Computed values

Ag2Ga2SeSTe2 (space group #5) by vdW-DF3-opt2 → ΔE_mix vs. I212121 AgGaSeTe and I212121 AgGaSTe -2.404 meV/atom